Computed values

SbP2O7 in P21/c was studied in DFT-r2SCAN, where its V/N equals 14.1 Å³/atom. Within r2SCAN+U, BaMn(SO<sub>4</sub>)<sub>2</sub> in P321 is found to have a V/N of 14.4 Å³/atom. Within DFT-r2SCAN, the lead uranium sulfide PbU<sub>2</sub>S<sub>5</sub> in P2<sub>1</sub>/c is found to have a V/N of 23.3 Å³/atom. Within DFT-r2SCAN, LiSrAgGeS<sub>4</sub> in I-4 is found to have a V/N of 21.8 Å³/atom.